Au2 In4 Sb1 (space group I4mm) was studied in r2SCAN, where its E$_{f}$ equals -0.01 eV/atom.
Within optB88-vdW, Mo2 O8 Zr1 (space group P$\bar{3}$m1) (remark: doubtful: it relaxed to a cell whose proportions differ from the given one's by over 8%) is found to have an E$_{f}$ of -2.62 eV/atom.
Within PBEsol, Ge1 Ni1 (space group P2$_{1}$3) is found to have an E$_{f}$ of -0.24 eV/atom.
Within PBEsol, As4 Cd1 Si2 Zn1 (space group I$\bar{4}$) is found to have an E$_{f}$ of -0.12 eV/atom.